First-principles data

detailed balance with unit sticking on RPBE//rev-vdW-DF2 gives ZrI4 adsorbed on Si-terminated ZrSi2(021) (axes c < a < b) (remark: the same calculation in rev-vdW-DF2 missed its lab check on binding energies; some starts fell apart, so it may be short-lived) a lg(k<sub>des</sub>/s⁻¹) at T = 200 °C of 11.9, a lg(k<sub>des</sub>/s⁻¹) at T = 300 °C of 12.8 and a lg(k<sub>des</sub>/s⁻¹) at T = 400 °C of 13.4.